Computed values

| compound | space group | system | method | remark | calculated E_gap [eV] | observed |
|---|---|---|---|---|---|---|
| Cu2Sb3(10-11) surface | R-3c, no. 167 | film 8.4 angstroms in thickness | PBEsol | - | 0.00 | - |
| InAlTe3 | Cmc21, no. 36 | - | evGW0@r2SCAN | - | 1.27 | - |
| Th2NSbO | - | (100) film, about 10 Å thick, with Ce for the outermost Th | PBEsol | - | 0.00 | - |
| CaMnSb2(1 0 0) surface | P4/nmm, no. 129 | film 8.6 angstroms in thickness | HISS | not the ground state | 0.00 | - |
| BaTl2S2 | R-3m | - | r2SCAN+rVV10 | - | 1.93 | - |
| Mg4CuGa(0 0 1) surface | C2/c, no. 15 | film 7.2 angstroms in thickness | HSE06 | - | 0.00 | - |
| TiTaSn | - | (001) film, about 7 Å thick, with Al for the outermost Sn | HISS | - | 0.00 | - |
| ScCrO3 | Pnma | - | HISS | not the ground state | 5.43 | - |
| La6ZnIn(1 0 0) surface | I4/mmm, no. 139 | film 7.9 angstroms in thickness | HSE06 | - | 0.00 | - |
| Ca4BiTe2Br | Cccm, no. 66 | - | HSE06 | - | 1.08 | - |
| ScZr3Ru4 | R-3m, no. 166 | - | HSEsol | - | 0.00 | - |
| Ca3Ga2Ge2 | Immm | (010) surface, 11.1 Å film | BEEF-vdW | - | 0.00 | - |
| InGa4BAs6 | Pm, no. 6 | - | LDA | doubtful: the gap is so narrow that the bands may be crossed or inverted | 0.04 | - |
| SrCo2PAs(1 0 0) surface | I4mm, no. 107 | film 5.7 angstroms in thickness | PBEsol+DMFT | - | 0.00 | - |
| ScZrZn3 | - | film with its surfaces parallel to the (010) planes, film thickness ~13 Å, plane indexed on the ordered lattice, Mg replacing the outermost Sc atoms | PBEsol | - | 0.00 | - |
| ordered TiAgCuAl0.5Ga0.5 | P-4m2, no. 115 | - | AM05 | - | 0.00 | - |
| Ni2B | Fm-3m | (111) surface, 8.3 Å film | HSE06 | - | 0.00 | bulk Ni2B (I4/mcm): band gap = 0 eV (metallic, no gap) |
| ordered NbW0.5Mo0.5 | P4/mmm, no. 123 | - | PBEsol | - | 0.00 | - |
| NbTi2SnS8 | C2, no. 5 | - | HSE06+D3(BJ) | - | 0.00 | - |
| Sc3Cu4Si2 | P-62m | (10-10) surface, 16.4 Å film | HSE06 | - | 0.00 | - |
| Ba2MgSO6(1 1 0) surface | Fm-3m, no. 225 | film 11.0 angstroms in thickness | LDA | - | 1.16 | - |
| BaPd2Ga | R-3m, no. 166 | - | HSEsol+SOC | - | 0.00 | - |
| Nb4GaC2P(11-20) surface | P-6m2, no. 187 | film 6.4 angstroms in thickness | optB88-vdW | - | 0.00 | - |
| Y3PdCu2(1 0 1) surface | P4/mmm, no. 123 | film 9.8 angstroms in thickness | PBEsol | - | 0.00 | - |
| YHf4Ru5 | P4/mmm | (101) surface, 12.7 Å film | r2SCAN | - | 0.00 | - |
| CdAt2 | P-3m1, no. 164 | two-dimensional (2D) nanosheet, 1-layer-thick film | LDA | - | 1.82 | - |
| MgZn2Al2 | I4/mmm, no. 139 | - | HSEsol | - | 0.00 | - |
| UAsTe | P4/nmm, no. 129 | - | r2SCAN | - | 0.00 | UAsTe (UGeTe type, I4/mmm): band gap = 0 eV (metallic, no gap) |
| Co2Pt4CuAl | Cm | - | PBEsol | - | 0.00 | - |
| CoPt3Cu4 | C2 | - | PBEsol | doubtful: it relaxed to a cell whose proportions differ from the given one's by over 8% | 0.00 | - |
| MgCo5Ga4(1 1 0) surface | P4/mmm, no. 123 | film 8.1 angstroms in thickness | HSE06 | - | 0.00 | - |
| Al | - | film with its surfaces parallel to the (0001) planes, t ≈ 14 Å, outermost Al atoms replaced with Ti | PBEsol | - | 0.00 | - |